Simulation summary

Formula	Case	Functional	Remark	Vertical charge transition level above the VBM of amorphous Al2O3 (charge -1 → -2) [eV]	Energy gained by relaxing the defect in charge state -2 from the geometry of charge state -1 [eV]	Mass-weighted distortion ΔQ (-1/-2) [amu^½ Å]
interstitial O near the interface of amorphous Al2O3 on amorphous SiO2	0.3 Å into the amorphous SiO2 from interface 2, bonded to 1 Al + 1 O + 1 Si at charge 0, bonded to 3 Al at charge -2	HSE	one site in one model; a metastable level; its depth differs with its charge; this method missed its lab check; includes rebonding	4.22	2.60	9.8